formula & case & theory & remark & defect level (+1/0) above EV of 4H-SiC [eV] & (+1/0) level below EC of 4H-SiC [eV] & +1/0 CTL referenced to the VBM of amorphous SiO2 [eV] & depth of the (+1/0) defect level below the conduction band edge of amorphous SiO2 [eV] & defect level (0/-1) above EV of 4H-SiC [eV] & (0/-1) level below EC of 4H-SiC [eV] \\
\hline
interstitial C near the interfaces of SiO2 on 4H-SiC(0001) and (000-1) & 0.6 Å into the amorphous SiO2 from interface 2, the C face, (000-1), of 4H-SiC against SiO2, bonded to 1 C + 2 O at charge +2, bonded to 1 C + 1 H + 1 O + 1 Si at charge -2 & HSE06 & one site in one model; one charge is only metastable; includes a wider rearrangement of the stack; this method missed its lab check & -0.02 & 3.16 & 2.30 & 5.17 & 3.60 & -0.47 \\